* orthorhombic Fe3B, (110) facet, outermost layer FeB, subsurface 2 Fe: DFT (r2SCAN) site-projected magnetic moment of the outermost Fe atoms 2.81 μB
* CuGaSeS (Cc), (010) facet, outermost layer Cu, subsurface GaSeS: DFT (r2SCAN) outward relaxation of surface Cu atoms relative to the slab center -0.62 Å
* Sc5BSe4 (I4/m), (110) surface, ending in Se over Sc: DFT (r2SCAN) electron work function 3.18 eV
* ilmenite-type CoTiO3, (0001) facet, outermost layer Co, subsurface 3 O: r2SCAN+U tensile surface stress τ averaged over in-plane directions -1.9 N/m
* BaSi(PO4)2 (C2/m), V_Si center: r2SCAN with HSE06 band edges (remark: further charges may be stable) (3-/4-) defect level above the top of the valence band 4.45 eV, (3-/4-) defect level below the bottom of the conduction band 2.95 eV
* rocksalt CaSe (Fm-3m), V_Ca center, optimal growth conditions for forming the defect: r2SCAN+rVV10 with HSE06 band edges E_f(q = -1, E_F = E_VBM) 3.03 eV, E_f(q = -2, E_F = E_VBM) 3.87 eV
* SrCaTi2O6 (Pmc2_1), (210) facet, outermost layer O, subsurface O and O, from the bulk band edges: DFT (r2SCAN) valence band maximum below the vacuum level 6.76 eV
* K2PdS8O26 (P-1), (010) surface, ending in O over O and O, from the bulk band edges: hybrid DFT (HSE06) CBM depth below vacuum 5.12 eV
* Heusler Cu2ZrAl, neutral V_Zr center, Zr-rich: DFT (r2SCAN) defect formation energy 0.78 eV
* tetragonal scheelite BiVO4, (001) facet, outermost layer 2 O, subsurface BiV, from the bulk band edges: DFT (r2SCAN) CBM depth below vacuum 5.01 eV
* CsLiHgTe2 (I-4m2), self-trapped hole polaron: r2SCAN+rVV10 (remark: no self-trapped carrier was found) energy gain of the trapped state over the delocalized state 0.00 eV
* BiInTe2 (R3m), Pm on Bi's site, in the growth that favours it most: r2SCAN+rVV10 with HSE06 band edges (remark: The perfect crystal gains by a distortion that a defect or a carrier set off in another calculation, so it is probably unstable at 0 K, and these numbers are for the undistorted form) formation energy with the Fermi level at midgap 0.05 eV
* 2H-WSe2 (P6_3/mmc), O_Se center, optimal growth conditions for forming the defect: r2SCAN+rVV10 with HSE06 band edges E_f(q = 0, E_F = E_VBM) 0.67 eV
* Cu2U3O8(CO3)2(OH)2·4H2O (P-1): r2SCAN+rVV10 nearest-neighbour bond length d(H–O) 0.97 Å, nearest-neighbour bond length d(C–O) 1.27 Å, nearest-neighbour bond length d(U–O) 1.80 Å, nearest-neighbour bond length d(Cu–O) 1.93 Å
* 4H-SiC (P6_3mc), (B_C + Sc_Si) complex: hybrid DFT (HSE06) (remark: B_C–Sc_Si can rearrange into a lower defect; shallow levels aren't counted) minimum stable defect charge q -2 e
* AgCuIn2S4 (I-42m), S vacancy, in the growth that favours it most: r2SCAN with HSE06 band edges (remark: further charges may be stable) formation energy with the Fermi level at midgap 1.39 eV